Relaxed structures from a DFT study of interstitial H in amorphous In-Si oxide (In:Si = 5:1)

They can include metastable forms and reference structures, such as a clean host or a free molecule. Learned potentials proposed many of the starting structures, and made any amorphous part.

A periodic cell (HIn50O95Si10, charge +1), relaxed in r2SCAN:
156
Lattice="12.8257 0 0 0 12.8257 0 0 0 12.8257" pbc="T T T"
O 5.094 0.586 0.009
In 9.905 5.656 0.016
Si 4.215 1.892 0.215
O 7.981 6.432 0.201
O 4.579 7.791 0.248
O 12.374 3.73 0.31
In 3.312 9.622 0.304
In 12.497 7.965 0.43
In 6.509 4.944 0.468
In 10.296 12.356 0.519
In 6.899 11.181 0.753
O 11.167 1.384 0.92
O 2.766 1.558 0.887
O 4.934 3.105 1.123
O 10.464 7.672 1.088
O 2.389 11.321 1.142
O 0.423 6.116 1.196
O 2.917 4.9 1.428
H 12.497 0.824 1.482
In 8.23 8.108 1.569
O 0.561 0.453 1.8
O 10.307 4.735 2.088
In 0.215 11.189 2.108
Si 4.072 4.07 2.173
O 7.609 4.495 2.214
O 0.009 9.082 2.162
In 11.499 2.967 2.259
O 8.311 10.144 2.259
O 5.65 11.262 2.313
O 10.991 11.611 2.33
O 3.325 9.164 2.385
O 5.152 5.233 2.648
O 6.408 8.165 2.588
In 4.545 7.468 2.765
In 1.927 1.708 2.875
O 0.616 3.376 2.851
Si 8.965 5.106 2.928
In 1.341 5.311 2.954
In 3.683 11.256 2.976
O 8.965 6.728 3.06
In 10.966 7.564 3.222
O 3.563 3.131 3.392
O 2.697 6.837 3.51
In 1.553 8.702 3.543
In 6.604 9.942 3.748
In 9.633 10.971 3.727
O 12.795 6.844 3.848
O 1.531 10.939 3.752
O 10.591 2.085 3.853
O 3.383 0.311 3.954
In 6.553 4.682 4.167
O 8.678 4.521 4.415
O 10.372 9.132 4.406
O 4.71 10.288 4.645
O 7.764 11.394 4.671
O 1.056 1.335 4.753
O 4.915 7.285 5.018
In 4.364 1.824 5.088
O 1.615 4.949 5.129
O 7.452 8.369 5.267
Si 10.948 2.409 5.367
In 1.619 12.286 5.362
O 5.676 3.399 5.464
O 11.99 3.684 5.495
O 10.537 6.46 5.483
O 2.038 8.713 5.554
O 10.16 11.862 5.608
In 12.495 5.798 5.688
In 2.838 6.707 5.679
In 1.149 3.045 5.902
Si 6.293 7.424 5.886
O 6.824 5.846 5.984
O 11.638 1.129 6.147
In 9.527 8.324 6.135
O 9.664 2.897 6.249
O 5.396 0.54 6.341
In 4.744 11.382 6.309
O 12.751 11.448 6.302
In 9.259 5.05 6.416
Si 11.422 12.373 6.466
O 3.017 2.455 6.563
In 8.222 11.789 6.609
O 2.785 11.553 6.909
O 0.915 6.794 7.031
In 0.671 9.045 7.024
In 5.837 4.287 7.349
O 3.641 5.909 7.443
O 6.055 7.942 7.427
O 8.82 9.868 7.411
O 11.48 8.752 7.455
O 6.331 11.206 7.644
O 9.191 6.842 7.758
O 0.618 3.794 7.932
O 7.956 4.199 7.894
O 8.14 0.574 7.957
O 10.929 12.248 8.031
In 9.126 2.384 8.166
O 11.069 4.896 8.238
In 6.029 0.61 8.366
In 3.062 1.915 8.518
O 11.224 2.261 8.647
In 1.808 5.55 8.649
O 1.25 0.644 8.728
O 5.277 2.685 8.675
In 7.025 9.533 8.68
In 10.511 10.253 8.739
Si 12.031 3.686 8.781
In 11.207 6.968 8.8
In 4.588 7.238 8.822
O 1.629 9.616 8.808
In 2.268 11.63 8.985
O 4.024 0.133 9.141
O 5.827 5.498 9.158
In 7.865 6.118 9.197
In 12.142 0.456 9.534
O 2.832 3.796 9.536
O 0.274 6.709 9.604
O 5.107 9.06 9.739
O 8.663 10.799 9.901
O 10.453 8.492 9.979
O 2.982 6.831 10.114
O 12.137 11.167 10.069
O 8.617 2.292 10.195
O 7.528 7.997 10.174
O 6.495 12.809 10.289
O 12.421 3.656 10.374
In 1.375 8.278 10.385
In 5.042 3.87 10.463
In 8.51 0.01 10.641
O 8.925 5.057 10.592
O 10.579 0.521 11.063
In 1.647 3.097 11.131
O 2.647 11.611 11.125
In 4.704 12.233 11.141
Si 8.484 3.585 11.167
In 9.056 9.203 11.263
O 0.564 1.363 11.451
O 3.77 2.514 11.582
In 5.891 8.543 11.622
O 12.633 9.14 11.57
Si 11.989 10.617 11.586
O 6.938 3.611 11.685
In 11.354 2.348 11.875
O 1.491 5.037 11.883
O 4.923 5.303 11.984
O 11.755 6.096 12.009
O 10.475 10.499 12.183
O 5.143 10.497 12.297
O 9.581 3.503 12.386
In 3.16 6.307 12.371
O 1.942 8.092 12.457
In 1.638 12.784 12.633
Si 0.091 5.184 12.718
O 7.573 9.273 12.672
O 12.661 11.581 12.713
O 8.316 12.426 12.74

A periodic cell (HIn50O95Si10, charge +1), relaxed in HSE06:
156
Lattice="12.8257 0 0 0 12.8257 0 0 0 12.8257" pbc="T T T"
In 9.921 5.626 0.037
Si 4.21 1.93 0.223
O 8.005 6.385 0.221
O 4.593 7.822 0.161
O 12.345 3.76 0.31
In 3.348 9.61 0.322
In 6.524 4.907 0.427
In 12.479 7.974 0.477
In 10.312 12.361 0.547
In 6.933 11.145 0.761
O 11.178 1.388 0.919
O 2.782 1.551 0.904
O 4.923 3.143 1.137
O 2.432 11.319 1.126
O 0.431 6.131 1.183
O 10.473 7.641 1.155
H 12.529 0.82 1.489
O 2.927 4.942 1.458
In 8.207 8.074 1.567
O 0.58 0.449 1.81
O 10.255 4.689 2.076
In 0.231 11.197 2.102
Si 4.066 4.096 2.201
O 7.553 4.436 2.2
O 0.082 9.111 2.156
In 11.511 2.969 2.253
O 8.317 10.103 2.256
O 5.679 11.279 2.305
O 11.002 11.599 2.342
O 3.373 9.17 2.397
O 6.382 8.183 2.577
O 5.125 5.247 2.73
O 0.624 3.385 2.827
In 1.935 1.722 2.881
Si 8.906 5.05 2.904
In 1.329 5.328 2.949
In 4.546 7.468 2.868
O 8.897 6.668 3.045
In 3.714 11.286 2.957
In 10.889 7.466 3.277
O 3.561 3.132 3.4
O 2.662 6.875 3.534
In 1.59 8.758 3.539
In 6.603 9.946 3.739
In 9.649 10.922 3.721
O 1.562 10.972 3.734
O 10.606 2.107 3.847
O 12.734 6.774 3.823
O 3.396 0.322 3.944
In 6.531 4.626 4.175
O 8.638 4.482 4.4
O 10.334 9.079 4.409
O 4.724 10.322 4.635
O 7.793 11.36 4.657
O 1.101 1.353 4.773
In 4.351 1.809 5.103
O 1.611 4.959 5.125
O 4.882 7.31 5.064
O 7.436 8.34 5.277
Si 10.967 2.408 5.36
In 1.622 12.288 5.357
O 5.688 3.349 5.482
O 12.018 3.668 5.502
O 10.507 6.439 5.471
O 1.972 8.718 5.56
O 10.167 11.823 5.606
In 12.471 5.778 5.67
In 2.773 6.731 5.691
In 1.177 3.066 5.913
Si 6.28 7.398 5.898
O 6.784 5.814 5.967
O 11.626 1.109 6.122
O 9.697 2.912 6.246
In 9.5 8.317 6.153
In 4.737 11.388 6.308
O 12.758 11.452 6.274
O 5.38 0.531 6.351
In 9.247 5.039 6.394
Si 11.425 12.357 6.451
O 3.024 2.456 6.582
In 8.223 11.777 6.587
O 2.791 11.577 6.911
O 0.829 6.796 7.022
In 0.645 9.023 7.059
In 5.924 4.208 7.356
O 6.075 7.898 7.445
O 8.809 9.868 7.419
O 3.532 6.01 7.47
O 11.457 8.761 7.466
O 6.335 11.192 7.62
O 9.185 6.826 7.746
O 8.123 0.595 7.866
O 0.622 3.817 7.938
O 7.989 4.179 7.875
O 10.954 12.236 8.02
In 9.153 2.358 8.145
O 11.084 4.912 8.26
In 6.043 0.597 8.359
In 3.069 1.911 8.525
O 11.242 2.266 8.638
In 7.011 9.52 8.647
O 5.294 2.674 8.69
In 1.778 5.575 8.661
In 10.503 10.26 8.743
O 1.256 0.637 8.762
Si 12.037 3.695 8.785
In 11.206 6.977 8.804
In 4.574 7.229 8.824
O 1.61 9.633 8.826
In 2.289 11.639 8.989
O 4.042 0.148 9.14
O 5.822 5.481 9.113
In 7.848 6.142 9.18
In 12.142 0.447 9.53
O 2.827 3.787 9.529
O 0.276 6.752 9.602
O 5.109 9.056 9.701
O 8.692 10.831 9.906
O 10.44 8.498 9.974
O 2.978 6.84 10.131
O 12.117 11.164 10.089
O 8.613 2.282 10.161
O 7.528 8.024 10.15
O 6.521 12.797 10.272
O 12.427 3.651 10.374
In 1.373 8.298 10.412
In 5.027 3.875 10.452
O 8.886 5.056 10.55
In 8.519 0.015 10.685
O 10.589 0.544 11.05
In 1.648 3.112 11.126
Si 8.481 3.583 11.122
O 2.679 11.664 11.113
In 9.059 9.235 11.247
In 4.728 12.272 11.153
O 0.585 1.384 11.482
O 3.753 2.559 11.603
In 5.894 8.597 11.581
O 12.619 9.137 11.609
Si 11.987 10.617 11.606
O 6.939 3.593 11.651
In 11.372 2.348 11.877
O 1.494 5.038 11.896
O 4.927 5.293 11.98
O 11.743 6.109 12.021
O 10.477 10.51 12.208
O 9.589 3.507 12.328
In 3.175 6.331 12.346
O 5.175 10.531 12.288
O 1.961 8.114 12.454
In 1.66 12.786 12.632
Si 0.09 5.2 12.713
O 7.589 9.247 12.66
O 12.678 11.585 12.717
O 5.113 0.651 12.81
O 8.337 12.414 12.767

A periodic cell (In50O95Si10), relaxed in r2SCAN:
155
Lattice="12.8257 0 0 0 12.8257 0 0 0 12.8257" pbc="T T T"
O 5.088 0.622 0.01
Si 4.216 1.936 0.18
In 9.94 5.589 0.155
O 8.007 6.384 0.198
O 12.473 3.655 0.288
O 4.565 7.804 0.302
In 3.256 9.701 0.301
In 6.542 4.886 0.44
In 12.491 7.977 0.507
In 10.31 12.346 0.532
O 10.789 1.474 0.786
In 6.924 11.119 0.759
O 2.767 1.65 0.858
O 4.952 3.146 1.083
O 0.456 6.112 1.192
O 10.471 7.637 1.175
O 2.398 11.417 1.177
O 2.949 4.933 1.424
In 8.228 8.043 1.58
O 0.516 0.609 1.875
O 10.368 4.573 2.097
O 0.084 9.23 2.109
In 11.776 2.558 2.195
Si 4.101 4.092 2.159
O 7.626 4.335 2.178
In 0.211 11.364 2.183
O 8.304 10.087 2.264
O 5.665 11.234 2.315
O 3.32 9.216 2.379
O 10.962 11.645 2.372
O 5.191 5.256 2.617
In 4.532 7.485 2.61
O 6.419 8.129 2.612
In 1.994 1.669 2.895
O 0.712 3.377 2.934
Si 9.003 4.91 2.894
In 1.348 5.326 2.945
O 8.902 6.549 3.011
In 3.696 11.278 2.985
In 10.856 7.41 3.309
O 3.616 3.154 3.385
O 2.71 6.877 3.442
In 1.527 8.746 3.516
In 9.621 10.933 3.725
O 12.791 6.86 3.797
In 6.593 9.912 3.757
O 1.554 10.977 3.81
O 10.715 2.016 3.852
O 3.455 0.324 3.966
In 6.588 4.713 4.127
O 8.685 4.395 4.406
O 10.32 9.079 4.388
O 4.699 10.28 4.66
O 7.754 11.385 4.662
O 1.195 1.378 4.851
O 4.939 7.282 5.003
In 4.378 1.851 5.096
O 1.637 5.065 5.187
O 7.447 8.371 5.266
Si 11.039 2.36 5.361
O 5.736 3.385 5.412
O 10.511 6.437 5.383
In 1.626 12.3 5.426
O 12.049 3.663 5.523
In 12.485 5.815 5.64
In 2.935 6.763 5.579
O 1.891 8.601 5.557
O 10.169 11.807 5.622
In 1.226 3.125 5.931
Si 6.306 7.409 5.889
O 6.841 5.835 5.963
O 11.71 1.06 6.137
O 9.74 2.829 6.231
In 9.507 8.346 6.157
In 4.738 11.402 6.304
O 12.761 11.386 6.324
O 5.364 0.56 6.38
In 9.323 4.992 6.375
Si 11.43 12.323 6.479
O 3.112 2.599 6.602
In 8.208 11.777 6.599
O 2.788 11.516 6.946
In 0.576 9.122 7.023
O 0.382 6.857 7.249
In 5.973 4.149 7.317
O 6.066 7.922 7.434
O 11.376 8.884 7.411
O 8.757 9.877 7.43
O 3.371 6.169 7.487
O 9.223 6.82 7.674
O 6.304 11.216 7.652
O 8.017 4.143 7.828
O 8.127 0.558 7.933
O 0.631 3.829 7.952
O 10.933 12.238 8.039
In 9.176 2.33 8.147
O 11.043 4.875 8.217
In 6.029 0.581 8.4
In 3.076 1.935 8.53
O 11.265 2.243 8.62
O 1.264 0.64 8.688
O 5.302 2.659 8.69
In 1.716 5.617 8.71
In 11.341 6.985 8.676
In 6.999 9.562 8.713
Si 12.024 3.69 8.765
In 4.557 7.263 8.821
O 1.589 9.622 8.817
In 10.461 10.266 8.777
O 5.794 5.481 9.02
In 2.267 11.63 9.033
In 7.845 6.169 9.087
O 4.011 0.142 9.177
In 12.165 0.445 9.539
O 2.826 3.833 9.531
O 0.268 6.698 9.804
O 5.089 9.075 9.752
O 10.453 8.444 9.929
O 8.633 10.765 9.935
O 12.133 11.15 10.092
O 8.592 2.281 10.154
O 3.003 6.874 10.181
O 7.497 7.986 10.155
O 6.488 12.75 10.309
O 12.395 3.677 10.361
In 5.02 3.926 10.426
O 8.826 5.057 10.447
In 1.372 8.32 10.435
In 8.503 12.821 10.673
O 10.562 0.521 10.977
In 1.623 3.111 11.125
Si 8.44 3.618 11.071
O 2.607 11.635 11.185
In 4.674 12.244 11.182
In 9.069 9.123 11.254
O 0.533 1.368 11.399
O 3.777 2.548 11.545
O 6.902 3.587 11.625
In 5.865 8.526 11.636
O 12.62 9.147 11.631
Si 11.972 10.621 11.617
In 11.283 2.376 11.825
O 1.505 5.044 11.886
O 4.968 5.373 11.945
O 11.733 6.052 12.078
O 10.447 10.473 12.183
O 9.547 3.582 12.278
O 5.128 10.487 12.31
In 3.163 6.324 12.365
O 1.955 8.127 12.492
In 1.537 0.062 12.737
Si 0.104 5.155 12.734
O 7.574 9.209 12.667
O 12.597 11.628 12.737
O 8.312 12.373 12.746

A periodic cell (In50O95Si10), relaxed in HSE06:
155
Lattice="12.8257 0 0 0 12.8257 0 0 0 12.8257" pbc="T T T"
Si 4.213 1.961 0.185
In 9.944 5.562 0.152
O 8.022 6.344 0.221
O 12.419 3.711 0.294
O 4.599 7.795 0.287
In 3.308 9.686 0.316
In 6.546 4.86 0.418
In 12.454 7.992 0.534
In 10.341 12.352 0.558
O 10.835 1.474 0.799
In 6.965 11.086 0.771
O 2.78 1.647 0.869
O 4.944 3.167 1.097
O 0.471 6.149 1.162
O 10.47 7.618 1.218
O 2.457 11.4 1.154
O 2.952 4.957 1.434
In 8.217 8.019 1.581
O 0.571 0.554 1.87
O 10.312 4.552 2.094
O 0.135 9.232 2.11
In 11.71 2.658 2.198
Si 4.086 4.102 2.176
O 7.58 4.322 2.183
In 0.226 11.353 2.183
O 8.314 10.054 2.266
O 5.693 11.235 2.301
O 3.368 9.221 2.389
O 10.973 11.614 2.38
In 4.537 7.473 2.629
O 6.411 8.139 2.609
O 5.164 5.256 2.673
In 1.969 1.683 2.891
O 0.691 3.39 2.893
Si 8.951 4.901 2.894
In 1.333 5.341 2.927
O 8.876 6.532 3.014
In 3.727 11.308 2.965
In 10.82 7.373 3.339
O 3.595 3.153 3.386
O 2.69 6.896 3.439
In 1.577 8.784 3.509
In 9.633 10.898 3.726
O 12.743 6.794 3.778
In 6.591 9.91 3.755
O 1.583 10.987 3.797
O 10.712 2.045 3.855
O 3.455 0.336 3.952
In 6.556 4.664 4.143
O 8.646 4.391 4.408
O 10.296 9.046 4.403
O 4.718 10.332 4.652
O 7.779 11.35 4.656
O 1.223 1.392 4.864
O 4.904 7.318 5.013
In 4.353 1.837 5.107
O 1.636 5.066 5.178
O 7.429 8.35 5.277
Si 11.049 2.369 5.362
O 5.723 3.349 5.432
O 10.498 6.417 5.4
In 1.627 12.302 5.41
O 12.071 3.659 5.523
In 12.48 5.806 5.633
In 2.911 6.767 5.571
O 1.842 8.583 5.551
O 10.17 11.795 5.621
In 1.238 3.137 5.944
Si 6.277 7.4 5.888
O 6.774 5.817 5.953
O 11.698 1.057 6.122
O 9.765 2.855 6.237
In 9.484 8.336 6.172
In 4.728 11.409 6.315
O 12.764 11.397 6.293
O 5.34 0.556 6.393
In 9.314 4.989 6.374
Si 11.432 12.32 6.465
O 3.103 2.587 6.618
In 8.209 11.766 6.584
O 2.784 11.541 6.944
In 0.57 9.099 7.043
O 0.347 6.852 7.241
In 5.994 4.122 7.323
O 6.05 7.909 7.434
O 11.373 8.889 7.417
O 8.752 9.876 7.434
O 3.323 6.214 7.488
O 6.306 11.202 7.639
O 9.2 6.811 7.67
O 8.023 4.132 7.811
O 8.11 0.581 7.852
O 0.619 3.853 7.955
O 10.958 12.23 8.031
In 9.181 2.32 8.135
O 11.041 4.891 8.254
In 6.042 0.578 8.395
In 3.086 1.926 8.535
O 11.265 2.252 8.622
O 1.267 0.64 8.729
O 5.312 2.659 8.699
In 1.704 5.622 8.713
In 11.343 6.992 8.681
In 6.988 9.545 8.688
Si 12.02 3.699 8.776
In 4.551 7.242 8.818
O 1.579 9.638 8.824
In 10.464 10.271 8.772
O 5.796 5.471 9.008
In 2.279 11.643 9.037
In 7.836 6.175 9.088
O 4.03 0.151 9.171
In 12.161 0.442 9.54
O 2.817 3.814 9.522
O 5.101 9.041 9.745
O 0.279 6.728 9.788
O 10.454 8.455 9.922
O 8.658 10.789 9.932
O 8.579 2.267 10.132
O 7.51 8.003 10.138
O 12.117 11.149 10.106
O 3.002 6.86 10.172
O 6.509 12.745 10.297
O 12.401 3.67 10.367
In 5.02 3.919 10.424
O 8.788 5.044 10.436
In 1.382 8.33 10.44
In 8.511 12.817 10.713
O 10.568 0.541 10.973
In 1.627 3.117 11.12
Si 8.435 3.599 11.054
In 9.075 9.152 11.233
O 2.636 11.688 11.168
In 4.694 12.266 11.19
O 0.548 1.388 11.434
O 3.767 2.584 11.562
O 6.903 3.564 11.621
In 5.877 8.545 11.625
Si 11.974 10.616 11.628
O 12.631 9.145 11.66
In 11.309 2.37 11.835
O 1.503 5.043 11.888
O 4.97 5.354 11.944
O 11.715 6.08 12.078
O 9.557 3.568 12.244
O 10.455 10.471 12.2
In 3.178 6.333 12.345
O 5.16 10.497 12.299
O 2.017 8.157 12.454
In 1.558 0.055 12.747
Si 0.098 5.187 12.716
O 7.595 9.186 12.658
O 12.607 11.624 12.739
O 5.103 0.667 12.812
O 8.344 12.357 12.773

A periodic cell (HIn50O95Si10, charge +1), relaxed in r2SCAN:
156
Lattice="12.8257 0 0 0 12.8257 0 0 0 12.8257" pbc="T T T"
O 5.06 0.577 0
Si 4.197 1.895 0.196
O 7.957 6.421 0.186
O 12.375 3.727 0.315
O 4.584 7.772 0.282
In 3.299 9.648 0.297
In 6.503 4.912 0.443
In 12.46 7.962 0.433
In 10.3 12.353 0.52
In 6.911 11.159 0.757
O 11.17 1.384 0.924
O 2.745 1.581 0.876
O 4.925 3.101 1.106
O 10.438 7.665 1.102
O 0.44 6.128 1.162
O 2.383 11.347 1.151
O 2.916 4.896 1.405
H 12.489 0.828 1.501
In 8.229 8.104 1.55
O 0.556 0.463 1.824
O 10.292 4.725 2.075
O 0.03 9.105 2.13
In 0.216 11.197 2.115
In 11.509 2.979 2.248
Si 4.071 4.072 2.153
O 7.59 4.442 2.188
O 8.304 10.144 2.246
O 5.647 11.26 2.312
O 10.992 11.619 2.335
O 3.32 9.187 2.376
O 5.152 5.239 2.614
In 4.549 7.472 2.622
O 6.413 8.176 2.576
In 1.926 1.726 2.876
O 0.621 3.401 2.872
Si 8.935 5.066 2.904
In 1.341 5.33 2.923
O 8.898 6.688 3.033
In 3.682 11.264 2.978
In 10.896 7.506 3.244
O 3.563 3.152 3.388
O 2.721 6.845 3.439
In 1.542 8.697 3.516
In 6.592 9.934 3.747
In 9.626 10.969 3.716
O 10.621 2.088 3.844
O 12.781 6.838 3.781
O 1.53 10.931 3.775
O 3.378 0.322 3.947
In 6.536 4.723 4.153
O 8.655 4.489 4.397
O 10.346 9.125 4.38
O 4.693 10.274 4.65
O 7.753 11.396 4.655
O 1.095 1.385 4.782
O 4.963 7.22 4.967
In 4.354 1.838 5.083
O 1.616 5.039 5.174
O 7.449 8.367 5.256
Si 10.977 2.408 5.358
O 5.685 3.405 5.441
O 10.499 6.471 5.385
In 1.61 12.314 5.359
O 12.01 3.694 5.494
In 12.469 5.831 5.627
In 2.947 6.711 5.576
O 1.913 8.56 5.554
O 10.156 11.846 5.61
In 1.171 3.104 5.931
Si 6.31 7.409 5.882
O 6.856 5.837 6.001
O 11.651 1.116 6.13
In 9.517 8.351 6.135
O 9.693 2.894 6.239
O 5.364 0.551 6.348
In 4.73 11.39 6.3
O 12.752 11.445 6.3
In 9.283 5.048 6.385
Si 11.416 12.367 6.466
O 3.042 2.519 6.573
In 8.203 11.787 6.592
O 2.766 11.533 6.894
In 0.592 9.108 7.002
O 0.389 6.847 7.243
In 5.978 4.18 7.344
O 6.018 7.955 7.401
O 11.393 8.893 7.391
O 8.762 9.879 7.413
O 3.407 6.118 7.481
O 6.304 11.215 7.645
O 9.223 6.833 7.704
O 8.127 0.578 7.921
O 8.024 4.176 7.898
O 0.61 3.82 7.959
O 10.926 12.264 8.032
In 9.169 2.35 8.156
O 11.03 4.88 8.281
In 6.029 0.582 8.374
In 3.074 1.922 8.515
O 11.248 2.245 8.646
O 1.26 0.65 8.716
O 5.298 2.658 8.68
In 1.726 5.605 8.696
In 11.362 6.997 8.671
In 7.004 9.539 8.684
In 10.47 10.276 8.746
Si 12.016 3.691 8.797
In 4.579 7.243 8.823
O 1.599 9.622 8.787
In 2.262 11.629 8.977
O 4.016 0.127 9.144
O 5.831 5.484 9.068
In 7.91 6.121 9.165
In 12.153 0.452 9.542
O 2.838 3.817 9.52
O 0.29 6.699 9.796
O 5.116 9.059 9.754
O 10.475 8.463 9.918
O 8.654 10.788 9.917
O 12.136 11.172 10.073
O 8.606 2.264 10.176
O 3.013 6.86 10.165
O 7.529 7.976 10.153
O 6.494 12.771 10.293
O 12.408 3.648 10.39
In 5.021 3.891 10.433
In 1.403 8.325 10.408
O 8.88 5.036 10.603
In 8.506 12.823 10.667
O 10.575 0.515 11.069
In 1.647 3.095 11.11
O 2.639 11.585 11.127
In 4.698 12.211 11.141
Si 8.456 3.552 11.153
In 9.085 9.151 11.234
O 0.564 1.356 11.437
O 3.762 2.518 11.563
In 5.898 8.519 11.633
O 12.636 9.154 11.588
Si 11.983 10.625 11.591
O 6.908 3.566 11.667
In 11.347 2.343 11.878
O 1.486 5.021 11.877
O 4.932 5.322 11.952
O 11.719 6.082 12.027
O 10.465 10.489 12.175
In 3.149 6.31 12.349
O 5.142 10.477 12.306
O 9.555 3.472 12.374
O 1.961 8.117 12.47
O 7.591 9.262 12.644
In 1.629 12.79 12.633
Si 0.081 5.181 12.702
O 12.642 11.602 12.717
In 9.87 5.629 12.815
O 8.312 12.433 12.76

A periodic cell (HIn50O95Si10, charge +1), relaxed in HSE06:
156
Lattice="12.8257 0 0 0 12.8257 0 0 0 12.8257" pbc="T T T"
In 9.872 5.58 0
Si 4.19 1.924 0.202
O 7.976 6.373 0.208
O 12.339 3.771 0.315
O 4.618 7.77 0.273
In 3.339 9.655 0.308
In 6.51 4.878 0.41
In 12.404 7.979 0.484
In 10.324 12.355 0.541
In 6.954 11.12 0.77
O 11.184 1.389 0.928
O 2.757 1.576 0.891
O 4.914 3.131 1.114
O 0.455 6.168 1.132
O 2.422 11.358 1.138
O 10.43 7.644 1.179
O 2.921 4.93 1.418
H 12.517 0.828 1.508
In 8.216 8.071 1.555
O 0.572 0.465 1.834
O 10.236 4.68 2.06
O 0.112 9.133 2.116
In 0.238 11.21 2.111
In 11.516 2.984 2.246
Si 4.061 4.093 2.169
O 7.536 4.389 2.178
O 8.317 10.11 2.245
O 5.678 11.272 2.301
O 11.005 11.603 2.345
O 3.37 9.211 2.381
In 4.552 7.472 2.632
O 6.405 8.192 2.578
O 5.129 5.25 2.667
O 0.626 3.418 2.843
In 1.929 1.746 2.881
Si 8.878 5.013 2.885
In 1.325 5.356 2.907
O 8.838 6.63 3.03
In 3.717 11.303 2.961
In 10.822 7.421 3.304
O 3.558 3.158 3.391
O 2.698 6.882 3.432
In 1.592 8.754 3.509
In 6.591 9.939 3.745
In 9.643 10.927 3.715
O 10.632 2.118 3.845
O 12.719 6.771 3.76
O 1.561 10.964 3.76
O 3.39 0.341 3.937
In 6.507 4.679 4.159
O 8.61 4.451 4.385
O 10.309 9.078 4.392
O 4.71 10.327 4.642
O 7.782 11.364 4.648
O 1.13 1.404 4.796
O 4.929 7.255 4.98
In 4.341 1.828 5.1
O 1.617 5.051 5.164
O 7.433 8.354 5.271
Si 10.994 2.418 5.357
O 10.476 6.445 5.394
In 1.613 12.321 5.355
O 5.674 3.378 5.458
O 12.04 3.687 5.499
O 1.861 8.553 5.546
In 12.459 5.818 5.62
In 2.924 6.725 5.564
O 10.161 11.819 5.612
In 1.194 3.125 5.938
Si 6.286 7.399 5.88
O 6.809 5.821 5.978
O 11.637 1.108 6.114
O 9.724 2.922 6.242
In 9.493 8.345 6.158
In 4.725 11.4 6.31
O 12.758 11.458 6.272
O 5.352 0.548 6.36
In 9.248 5.044 6.363
Si 11.419 12.359 6.453
O 3.04 2.51 6.59
In 8.205 11.774 6.579
O 2.771 11.563 6.898
In 0.582 9.069 7.03
O 0.346 6.838 7.233
In 5.995 4.147 7.349
O 6.008 7.931 7.405
O 11.385 8.895 7.401
O 8.755 9.878 7.427
O 3.35 6.17 7.479
O 6.307 11.2 7.634
O 9.201 6.819 7.696
O 8.11 0.601 7.839
O 8.025 4.164 7.875
O 0.604 3.84 7.963
O 10.953 12.253 8.024
In 9.178 2.34 8.136
O 11.034 4.893 8.319
In 6.044 0.579 8.37
In 3.078 1.911 8.523
O 11.251 2.25 8.648
O 5.304 2.655 8.689
In 1.71 5.613 8.699
In 11.352 6.997 8.681
In 6.986 9.515 8.656
In 10.474 10.28 8.746
O 1.263 0.64 8.759
Si 12.015 3.697 8.806
In 4.566 7.223 8.818
O 1.589 9.632 8.798
O 5.826 5.473 9.048
In 2.278 11.636 8.983
O 4.034 0.136 9.143
In 7.895 6.127 9.157
In 12.149 0.444 9.542
O 2.83 3.799 9.513
O 5.122 9.025 9.746
O 0.294 6.73 9.779
O 10.473 8.474 9.917
O 8.688 10.818 9.922
O 8.593 2.247 10.146
O 7.537 7.992 10.135
O 12.124 11.165 10.094
O 3.007 6.843 10.155
O 6.518 12.764 10.28
O 12.414 3.64 10.395
In 5.009 3.887 10.426
In 1.404 8.332 10.421
O 8.841 5.022 10.576
In 8.516 12.823 10.705
O 10.586 0.532 11.065
In 1.645 3.111 11.109
Si 8.448 3.537 11.119
O 2.671 11.633 11.118
In 9.086 9.179 11.214
In 4.722 12.239 11.151
O 0.583 1.379 11.469
O 3.744 2.555 11.581
O 6.905 3.543 11.645
In 5.903 8.539 11.621
O 12.643 9.148 11.636
Si 11.988 10.618 11.61
In 11.369 2.341 11.886
O 1.482 5.031 11.88
O 4.935 5.311 11.944
O 11.692 6.104 12.041
O 10.476 10.485 12.201
O 9.558 3.458 12.326
In 3.166 6.328 12.329
O 5.17 10.491 12.297
O 2.034 8.156 12.429
O 7.609 9.23 12.637
In 1.649 12.794 12.63
Si 0.074 5.21 12.69
O 12.656 11.606 12.722
O 5.071 0.628 12.803
O 8.34 12.412 12.782
